Calculated properties

## product complex of the gas-phase ligand exchange Zn(C2H5)2 + Al(N(CH3)2)3 → Zn(N(CH3)2)(C2H5) + Al(N(CH3)2)2(C2H5), in the singlet electronic state
PBE0-D3(BJ)//ωB97X-D3(BJ) results
remark: not checked against measurements
enthalpy change from the free reactants at 298 K: -143.5 kJ/mol

## first transition state in the aqueous cleavage of the Si-Ge bond of Si(OH)2-Ge on an edge of a ten-atom cage cut from silicon and capped with H, as on a (100) face, with Si elsewhere (a cluster model of SiGe) by water, 3 further explicit waters, in pure water, associative path; at this point: Si-O forms
B3LYP-D4/C-PCM results
d(Si–Ge) for the bond to the leaving group: 2.470 Å
imaginary frequency (absolute value): 107 cm^-1
internuclear distance of the nascent Si–O bond: 2.278 Å
angle between the forming bond and the leaving-group bond: 174 degrees

## hexagonal wurtzite ZnO(0001) slab between the N-terminated (111) surfaces of two HfN electrodes shorted together, 8 cation layers, mismatch taken up by straining the rock-salt HfN, abrupt interfaces, no domain walls
PBEsol with a finer k-mesh on r2SCAN+rVV10 geometries results
remark: the same calculation in HSE06 missed its lab check; an electrode reconstructed; sensitive to the k-mesh; carriers spilled into the film in r2SCAN+rVV10, so barriers and fields reflect a pinned band edge, not the interface
electron Schottky barrier height with polarization pointing away from the interface: -1.44 eV
electron injection barrier at the electrode to which the polarization points: -0.21 eV
Schottky barrier for holes Φ$_{Bp}$ (P away from the contact): 2.15 eV
E$_F$ − E$_V$ at the interface that the polarisation points towards: 0.91 eV

## m-hafnium oxide, Li$_{\mathrm{i}}$-Sr$_{\mathrm{Hf}}$ complex, total spin moment of 1 μB in the +2 charge state and 0 μB in the +1 charge state
DD-r2SCAN results
remark: such values missed their lab check
vertical optical emission energy, conduction band to defect, charge +2 before capture: 4.35 eV